Task: estimate the DFT-r2SCAN result for AuCu2GaTe4 in I-42m.
Answer: lattice constant a 6.054 Å and lattice constant c 11.91 Å